Simulation summary

We ran r2SCAN+rVV10 on BaCaCuGa (space group R3m, rhombohedral) and found that its bulk modulus B0 is 21 GPa.

We ran r2SCAN+rVV10 on C16H12BrMnN2O3S (space group P-1, triclinic) and found that its effective hole mass along a direction 2° from the a axis is 1.5 m0 and its mh at 18° to [001] is 39 m0.

When La6IrP2S3 (space group C2/m) is calculated with r2SCAN+rVV10, the wavelength of the dip in reflectivity is 740 nm and the dip reflectance is 12 %.

When Y2RuIr3P4 (space group P-4m2, tetragonal) is calculated with r2SCAN, the average imaginary part of the interband relative permittivity (800–2500 nm) is 19.